A neutral vacancy on the Ni sublattice (site 1 of 2) in MoNi2Pt (Pnma) (32-atom cell) was studied in HSEsol, where its density of states within about 0.4 eV of the Fermi level equals 0.532 states/eV per atom.
Within WC, Au8Ga2Mg (P-1) is found to have a density of states within about 0.4 eV of the Fermi level of 0.261 states/eV per atom.
Within DFT-HSE06, Sb substituting for Te in Sn3Te2S2 (P-1) (1 in 10) is found to have a density of states within about 0.4 eV of the Fermi level of 0.297 states/eV per atom.
Co substituting for Pd (next to 8 Pd and 4 Ti) in ScTiPd6 (P4/mmm) (1 in 24) was studied in BEEF-vdW (remark: doubtful), where its density of states within about 0.4 eV of the Fermi level equals 0.456 states/eV per atom and its net spin moment of the cell equals 2.033 μB.
A neutral vacancy on the Mg sublattice in MgPt2W (P4/mmm) (32-atom cell) was studied in DFT-PBEsol, where its density of states within about 0.4 eV of the Fermi level equals 0.474 states/eV per atom.
Within DFT-HSE06, Ca2ZrPd9 (P4/mmm) is found to have a density of states within about 0.4 eV of the Fermi level of 0.315 states/eV per atom.
Within r2SCAN+rVV10, TaMoS4 (Pmma) is found to have a density of states within about 0.4 eV of the Fermi level of 0.433 states/eV per atom.
Within DFT-PBEsol, Sb replacing Sn (next to 2 Ge and 2 Sn) in ordered Sn0.375Si0.125Ge0.5 (Pmm2) (1 in 12) is found to have a density of states within about 0.4 eV of the Fermi level of 0.189 states/eV per atom.
Ga replacing Zn (site 1 of 2) in Au5HfZn4 (P4/mmm) (1 in 16) was studied in DFT-PBEsol, where its density of states within about 0.4 eV of the Fermi level equals 0.379 states/eV per atom.
Within rev-vdW-DF2, a neutral vacancy on the La sublattice in As4La2Pt3Ru (P-4m2) (30-atom cell) is found to have a density of states within about 0.4 eV of the Fermi level of 0.581 states/eV per atom.
Neutral H in an interstitial position in Pd5Pt (C2/m) (36-atom cell) was studied in BEEF-vdW, where its density of states within about 0.4 eV of the Fermi level equals 1.677 states/eV per atom.
Within DFT-r2SCAN, Au replacing Pt (site 2 of 2) in MgPt4ScSi2 (Amm2) (1 in 12) is found to have a density of states within about 0.4 eV of the Fermi level of 0.273 states/eV per atom.
Within r2SCAN+rVV10, a neutral vacancy on the Cu sublattice in Al2CuPt2 (P4/mbm) (30-atom cell) is found to have a density of states within about 0.4 eV of the Fermi level of 0.225 states/eV per atom.
Sb replacing vanadium (12-fold site) in B2V3 (P4/mbm) (1 in 18) was studied in SOGGA, where its density of states within about 0.4 eV of the Fermi level equals 0.396 states/eV per atom.
Co4Ni3PtTi4W4 (Immm) was studied in optPBE-vdW, where its density of states within about 0.4 eV of the Fermi level equals 1.042 states/eV per atom and its energy of mixing from TiWCoPt and TiWCoNi in the Pmmm structure equals 4.582 meV/atom.
Within DFT-PBEsol, a neutral vacancy on the Sn sublattice in ordered Sn0.25Si0.75 (C2/m) (32-atom cell) is found to have a density of states within about 0.4 eV of the Fermi level of 0.182 states/eV per atom.